formula, symmetry, case, functional, result
(001)-oriented Li₃Ba₂TaN₄ surface, "C2/c, #15", 9.6 Å thick, BEEF-vdW, computed band gap 0.93 eV
wurtzite MgSe, -, "Bi_Se center, sublattice concentration 1/36", LDA, net spin moment of the cell 1.004 μB; largest spin moment on one atom 0.422 μB
In₃Ga₂P₂As₃, "Cm, #8", -, r2SCAN, volume 25.1 Å³/atom
V₂Ir₉Zn, "P4/mmm, #123", "Ti_V center, sublattice concentration 1/8", r2SCAN, substitution energy -0.85 eV